Calculated properties

Formula, Symmetry, Case, Functional, Remark, Result
ZrSnO4, "I-4m2, tetragonal", "(100) surface, 9.9 Å slab", TASK, -, IP 6.62 eV
Hf2Ti4SiGeO16, "Immm, orthorhombic", -, HSE06, doubtful: it includes the strain energy of another functional's geometry, mixing energy relative to HfTi2GeO8 and HfTi2SiO8 in the Cmmm structure 1.897 meV atom⁻¹
BaPdCuSb2, P4/nmm, "(100) surface, 4.7 Å film", TM, doubtful, DOS near EF (about ±0.2 eV) 0.430 states/eV per atom
zinc-blende GeC, F-43m, -, GFN1-xTB (tight binding), -, mean atomic volume 12.4 Å3/atom
clinopyroxene CaZnGe2O6, -, "point defect In_Ge, sublattice concentration 1/8", r2SCAN+D3(BJ), -, total magnetization of the cell 1 μ_B; max. atomic spin moment ms 0.381 μ_B
In3As2Sb, "P63mc, hexagonal", -, SCAN0, -, computed largest energy gap near the Fermi level 0.374 eV; computed energy gap between occupied and unoccupied states 0.374 eV
VMnAl2, "P4/mmm, tetragonal", "neutral point defect He_i, supercell of 32 atoms", PBEsol+DMFT, -, long-time d-shell moment in the paramagnet (maximum over sites) 2.738 μ_B; max. d-shell μ_inst 3.071 μ_B
SrBiSe2F, "P4/nmm, tetragonal", -, HISS, -, computed Eg 1.13 eV
HfB, "Cmcm, orthorhombic", "(001) surface, 8.0 Å slab", r2SCAN, -, vacuum work function 3.34 eV
δ′-Ti2N, -, "point defect Y_Ti, sublattice concentration 1/20", vdW-DF2, doubtful: it includes the strain energy of another functional's geometry, energy of substitution 1.11 eV
Cd7ZnS8, Imm2, "Hg substituting for Cd (site 3 of 4), 1 in 14", GW (G0W0@r2SCAN), -, computed largest energy gap near the Fermi level 0.932 eV; computed energy gap between occupied and unoccupied states 0.932 eV
BeZnTe2, "Pmc21, orthorhombic", "(010) surface, 7.1 Å slab", PBEsol, -, electron affinity (EA) 3.21 eV